Simulation summary

1. LuZr₂C₂N (No. 139): r2SCAN meta-GGA magnetic moment per atom 0.00 μB/atom
2. calcium sulfate (No. 23): r2SCAN meta-GGA magnetic moment per atom 0.00 μB/atom
3. Cs₂TeSeS (No. 8): at 0 K, r2SCAN largest linear electro-optic coefficient at constant strain 29.39 pm/V, maximum clamped electro-optic figure of merit n³r 356.4 pm/V, maximum clamped EO figure of merit n³r/εr (εr in the field direction) 35.63 pm/V
4. Ga₂ZrCl₆ (No. 148): rVV10 atomic volume 26.9 Å³ per atom